Calculated properties

formula, space group, functional, remark, result
Sc2AuAl, "P4/mmm, No. 123", DFT-r2SCAN, -, density 6.668 g/cm³; mean distance to the nearest neighbour 2.925 Å; lattice constant a 3.357 Å; lattice constant c 6.937 Å; mean distance from the Al site to its 14 nearest neighbours 3.151 Å
Lu3O, "P6_3/mcm, No. 193", DFT-PBEsol, -, density 10.83 g/cm³; mean distance to the nearest neighbour 2.344 Å; lattice constant a 5.915 Å; lattice constant c 5.472 Å; mean distance from the Lu site to its 2 nearest neighbours 2.344 Å
Ti3WSe3Te5, P3m1, r2SCAN+rVV10, -, density 6.529 g/cm³; mean distance to the nearest neighbour 2.666 Å; lattice constant a 3.595 Å; lattice constant c 27.33 Å; mean distance from the W site to its 6 nearest neighbours 2.668 Å
Ti2TaMoSe8, "Cm, No. 8", r2SCAN+rVV10, -, density 6.329 g/cm³; mean distance to the nearest neighbour 2.556 Å; lattice constant a 26.48 Å; lattice constant b 3.418 Å; lattice constant c 5.977 Å; β of the conventional cell 103.0 °
FeSn8, P-62m, DFT-r2SCAN, -, density 7.395 g/cm³; mean distance to the nearest neighbour 2.839 Å; lattice constant a 7.997 Å; lattice constant c 4.077 Å; mean distance from the Fe site to its 9 nearest neighbours 2.745 Å
CrPt, "Pmma, No. 51", DFT-r2SCAN, not the ground state; doubtful, density 15.49 g/cm³; mean distance to the nearest neighbour 2.598 Å; lattice constant a 4.242 Å; lattice constant b 2.639 Å; lattice constant c 4.732 Å; mean distance from the Cr site to its 12 nearest neighbours 2.647 Å
Mo3VSe8, "Imm2, No. 44", r2SCAN+rVV10, -, density 6.544 g/cm³; mean distance to the nearest neighbour 2.510 Å; lattice constant a 3.313 Å; lattice constant b 25.85 Å; lattice constant c 5.751 Å; mean distance from the Se site to its 3 nearest neighbours 2.517 Å
NaAg2PS4, "I-42m, No. 121", DFT-PBEsol, -, density 3.815 g/cm³; mean distance to the nearest neighbour 2.265 Å; lattice constant a 6.074 Å; lattice constant c 9.389 Å; mean distance from the Na site to its 8 nearest neighbours 3.336 Å